DFT results

We ran GGA-PBEsol on BaGe$_3$Te$_2$Se$_2$ (Pm, no. 6) (remark: doubtful: the cell and its end members may not have kept one structure) and found that its energy of mixing from BaGe3Se4 and BaGe3Te4 in the Pm structure is -17.12 meV/atom.